With HSE06, we obtain for ZnScGaO4 in No. 160 a calculated energy gap of 4.21 eV.
With DD-r2SCANH with spin-orbit coupling, we obtain for Li2HgO2 in I4/mmm a calculated energy gap of 2.77 eV.
Calculations on Na6HSe2F in No. 225 with HSE06 yield a calculated energy gap of 4.16 eV.
Calculations on SrPd2Zn2 in No. 139 with PBEsol yield a calculated energy gap of 0.00 eV.
Calculations on silver monofluoride in No. 63 with HSE06 yield a calculated energy gap of 1.04 eV. Experimentally, AgF (rocksalt, Fm-3m) has a band gap of 2.8 eV (indirect).
With PBEsol, we obtain for Li2Mg2In in No. 160 a calculated energy gap of 0.00 eV.
Calculations on Pb2GeCl6 in No. 14 with HSE06 yield a calculated energy gap of 4.41 eV.
Calculations on tellurium(IV) oxide in No. 28 with r2SCAN+rVV10 yield a calculated energy gap of 2.90 eV. When TeO2 (α, P41212) is measured, the optical gap is 3.75 eV.